We ran RPBE on Cu₂MnSnTe₄ (I4̄2m) and found that its calculated band gap is 0.00 eV.
We ran PBEsol on PtGeO₂ (R3̄m) (remark: doubtful) and found that its resistivity times mean free path, ρλ (along c) is 19.91 10⁻¹⁶ Ω m².